We ran r²SCAN+rVV10 on PdSeO3 (space group P21/m) and found that its upper limit of the phonon spectrum is 807 cm^-1, its highest zone-center longitudinal optical phonon frequency is 807 cm^-1, its arithmetic mean of the phonon frequencies is 369 cm^-1, its first-moment Debye temperature is 707 K, its maximum phonon gap width Δω_max is 60 cm^-1 and its ZPVE is 68.5 meV per atom.